| crystal | space group | method | ΔH_f [eV atom⁻¹] |
|---|---|---|---|
| Zr3ScN5 | Pbam | DFT (r2SCAN) | -1.84 |